Compound	Symmetry	Case	Method	Remark	Result	experimental value
zirconium titanium oxide ZrTi3O8	Cmmm, No. 65	(100) slab, 9.9 Å film	MACE-MPA-0 (machine-learned potential)	-	specific surface energy 0.63 J m⁻²	-
aluminum nitride	-	(10-10) slab, 10.7 Å film	HSE06@PBE	-	theoretical band-gap energy 3.97 eV	bulk AlN (P63mc): band gap = 6.0 eV (direct)
germanium diselenide	P3121, No. 152	-	HSE06@PBE	-	theoretical band-gap energy 1.73 eV	GeSe2 (amorphous): optical gap = 2.25 eV
Cd2SeTe	P3m1, No. 156	(11-20) slab, 9.1 Å film	revPBE	-	EA 3.96 eV	-
LiAsSe2	C2/m, No. 12	(110) slab, 5.4 Å film	r²SCAN	-	EA 4.61 eV	-
Co-Ni-Cu compound CoNi2Cu2	I4/mmm, No. 139	(110) slab, 3.5 Å film	GGA-PBEsol	-	density of electronic states g(E) within roughly 0.2 eV on either side of the Fermi level 1.312 states/eV per atom; near-EF spin polarization -70.71 %; largest local spin magnetic moment μ_spin 1.811 Bohr magnetons	-
Pt3SSe5	-	antimony replacing sulfur (SbS) in a sheet, 1 in 4	HSEsol	doubtful: the k-mesh, or the interpolation on it, may be too coarse	EA 5.72 eV	-
α-chromium metal	-	(111) slab, 6.5 Å film	r²SCAN	-	density of electronic states g(E) within roughly 0.2 eV on either side of the Fermi level 1.277 states/eV per atom	-
InGaSSe	R3m	sheet, 1 layer	PBE+D3(BJ)	-	average nearest-neighbor distance ⟨dNN⟩ 2.508 angstrom; height difference Δz between the highest and lowest atoms 5.023 angstrom; cell length a 3.817 angstrom	-
aluminum vanadium carbide AlVC2	P63mc, No. 186	neutral interstitial carbon (C_i), 32-atom cell	GGA-PBEsol	-	largest local spin magnetic moment μ_spin 0.022 Bohr magnetons	-
B2 MgAu	-	neutral gold-on-magnesium antisite defect (AuMg), 32-atom cell, Mg-rich	r²SCAN	-	formation energy E_f 2.15 eV	-
Ga2AlAsSb2	P3m1, No. 156	(11-20) slab, 4.3 Å film	GGA-PBE	-	ionization energy 5.08 eV	-
nickel tin antimonide Ni3Sn2Sb2	C2/m, No. 12	-	GGA-PBE	-	separation of the closest pair of atoms 2.562 angstrom	-
SnGeS2Se2	P2/m, No. 10	isolated sheet, 1 layer	PBEsol+D3(BJ)	-	theoretical minimum direct band gap 0.366 eV	-
B20 MnSi	P213	(001) surface, 4.5 Å film	GGA-PBEsol	-	density of electronic states g(E) within roughly 0.2 eV on either side of the Fermi level 0.657 states/eV per atom; near-EF spin polarization -21.14 %; largest local spin magnetic moment μ_spin 2.829 Bohr magnetons	-
Hf4CN3	C2/m, No. 12	-	PET-OMat-S (machine-learned potential)	-	G_VRH 151.0 GPa; Young's modulus (Voigt–Reuss–Hill average) 377.0 GPa; ν_VRH 0.248; isotropic aggregate VP 5.801 km s⁻¹; speed of sound (shear waves, polycrystal) 3.357 km s⁻¹; θD from the mean sound velocity 486.0 K	-